Simulation summary

orthorhombic Sr2FeO3 (010) (space group Immm), 7.6 Å thick film by r²SCAN -> surface energy 1.03 J/m2
orthorhombic Rh5Ga2Ge (space group Pbam), neutral Ga-on-Rh antisite (Ga_Rh) (next to 4 Ga, 1 Ge and 8 Rh), periodic cell with 32 atoms by HSE -> density of states within about 0.4 eV of the Fermi level 0.350 states/eV per atom
triclinic AgLiCdSiSeS3 (space group P1) by GGA-PBEsol -> median energy of the optical transitions 5.526 eV, energy of mixing from AgLiCdSiS4 and AgLiCdSiSe4 in the I-4 structure 2.059 meV/atom
CaYPt4Sn2 (space group P-6m2), (11-20) surface, 11.3 Å film by r2SCAN+SOC -> density of states within about 0.2 eV of the Fermi level 0.493 states/eV per atom
SrNiF4 (space group Cmc21), (010) surface, 7.2 Å film by DFT-LDA (remark: not the ground state) -> calculated band gap 0.35 eV
Sc4CNO2 (space group I4/mmm), (100) surface, 6.7 Å film by HSE -> work function 2.03 eV
hexagonal La3FeGa3Ge2 (10-10) (space group P-62m), 18.5 Å thick film by r²SCAN -> mean distance to the nearest neighbour 2.640 Å, distance between the film's outermost nuclei 17.21 Å, shortest distance between two atoms 2.280 Å
orthorhombic NiSe2 (100), 7.3 Å thick film by r²SCAN -> work function 5.03 eV